Q: What does r2SCAN meta-GGA give for Ca3SnTe4 (space group Pm-3m)?
A: The theoretical band gap is 0.6 eV.

Task: estimate the r2SCAN meta-GGA result for Pt1 Si2 (space group P2_1/c).
Answer: K0 153 GPa

Task: estimate the r2SCAN meta-GGA result for the (104) surface of SmFe2Si2 (space group I4/mmm).
Answer: specific surface energy 1.7 J m-2

Task: estimate the r²SCAN with independent particles and G0W0's gap result for ordered Mg0.5Zn0.5Al2O4 (space group R-3m) (gap: G0W0, wavelength: 193, thickness: 500).
Answer: polarization anisotropy of the absorption onset 0.15 eV, abs. coeff. (193 nm) 0.00 per μm, theoretical maximum solar cell efficiency for a film 500 nm thick 0.0 %, ion-clamped dielectric constant within the independent-particle approximation (IPA) 2.73 and Abbe value 95.7

Task: estimate the r2SCAN meta-GGA result for ordered Ta0.5Nb0.5C (10-14) (space group R-3m).
Answer: specific surface energy 1.6 J m-2

Q: What does r2SCAN meta-GGA give for a neutral nickel monovacancy (V_Ni) in Ni2 Pt3 Ta4 (space group Cmmm)?
A: The ΔM_tot per vacancy is 0.00 μ_B.

Q: What does r2SCAN meta-GGA give for Ge1 Pd3 Sn2 (space group P2_1/c)?
A: The calculated density is 9.46 g/cm3, the E_hull (compound itself excluded from the hull) is 25 meV atom⁻¹, the cohesive energy is 4.23 eV per atom and the total density of states (TDOS) at EF is 0.25 per eV per atom.

Task: estimate the r²SCAN+U result for Ba5 O14 V5 (space group P-3m1).
Answer: calculated density 5.53 g/cm3 and E_hull (compound itself excluded from the hull) 3 meV atom⁻¹

Task: estimate the r2SCAN meta-GGA result for Al2 Ge1 Pt5 (space group Pbam).
Answer: volume per atom 15 Å³ per atom

Q: What does r²SCAN+rVV10 give for Al2 In1 N3 (space group Cmc2_1)?
A: The volume per atom is 12 Å³ per atom.

Q: What does r2SCAN meta-GGA give for ScCuSn (space group F-43m)?
A: The formation energy per atom is -0.6 eV per atom.

Task: estimate the r2SCAN meta-GGA result for Al1 Ru4 Si2 Ti1 (113) (space group P4/mmm).
Answer: specific surface energy 2.6 J m-2

Task: estimate the HSE06 hybrid DFT result for La15MoO16Se4S8 (space group Pmm2).
Answer: theoretical band gap 2.2 eV

Task: estimate the DD-r²SCANH result for SiO2 (space group C2/m).
Answer: theoretical band gap 10.1 eV
As measured, SiO2 (amorphous, fused silica) has a band gap of 9.0 eV (298 K).

Q: What does r²SCAN+rVV10 give for ordered Sn0.5Ge8.5As (space group R3m)?
A: The K0 is 62 GPa.

Task: estimate the r2SCAN meta-GGA result for Al1 Ti6 Zn1 (20-21) (space group P-6m2).
Answer: specific surface energy 1.9 J m-2